Calculated properties

LuPdSn (P31m), Hf atom occupying a Lu lattice site, 1 in 9; r2SCAN+D3(BJ)+SOC (remark: doubtful: it includes the strain energy of another functional's geometry); substitution energy E_sub 0.95 eV
KSbP2O8 (R-3), N substituting for O (4-fold site), 1 in 32; hybrid DFT (HSE06) (remark: doubtful: it includes the strain energy of another functional's geometry); substitution energy E_sub 5.68 eV
SnSi4 (Cm), Ge atom occupying a Si lattice site (site 2 of 5), 1 in 24; vdW-DF3-opt2 (remark: doubtful: it includes the strain energy of another functional's geometry); substitution energy E_sub 0.03 eV
cadmium cyanamide (R-3m), Pt atom occupying a Cd lattice site, 1 in 16; MACE-MPA-0+D3(BJ) (machine-learned potential); substitution energy E_sub 2.07 eV
ScCoAl5 (P4/mmm), Mn atom occupying a Co lattice site, 1 in 4; MACE-MPA-0 (machine-learned potential); substitution energy E_sub 0.99 eV
YbB2 (P6/mmm), C substituting for B, 1 in 36; DFT (r2SCAN) (remark: doubtful); substitution energy E_sub 0.24 eV
thortveitite-type scandium pyrogermanate (C2/m), vanadium atom occupying a Ge lattice site, 1 in 6; optB88-vdW (remark: doubtful: it includes the strain energy of another functional's geometry); substitution energy E_sub -2.87 eV
SnGe8Si3 (P3m1), P atom occupying a Ge lattice site (site 1 of 8), 1 in 32; r2SCAN+rVV10; substitution energy E_sub 0.42 eV
4Hb-tantalum disulfide, Sn atom occupying a Ta lattice site (site 2 of 2), 1 in 12; r2SCAN+D3(BJ); substitution energy E_sub 4.35 eV
BiTeO4 (P1), I atom occupying a Te lattice site (3-fold site), 1 in 8; DFT (r2SCAN); substitution energy E_sub 3.99 eV
wolframite-type GaTaO4 (P2/c), Zr substituting for Ga, 1 in 4; DFT (r2SCAN); substitution energy E_sub -2.78 eV
cubic indium germanate, Pt atom occupying an In lattice site, 1 in 8; hybrid DFT (HSE06); substitution energy E_sub 4.07 eV
YTlSSe (P63mc), P atom occupying a Se lattice site, 1 in 8; MS1 (remark: doubtful: it includes the strain energy of another functional's geometry); substitution energy E_sub 2.51 eV
Y2ScIn3Se6 (C2/m), Cd substituting for In (site 2 of 2), 1 in 12; MS1 (remark: doubtful: it includes the strain energy of another functional's geometry); substitution energy E_sub 0.75 eV
MgZrAu6 (C2/m), Hf atom occupying a Zr lattice site, 1 in 4; DFT (r2SCAN); substitution energy E_sub 0.14 eV
Cr2NiB2 (P4/mbm), C atom occupying a B lattice site, 1 in 16; SevenNet-0 (machine-learned potential); substitution energy E_sub 1.31 eV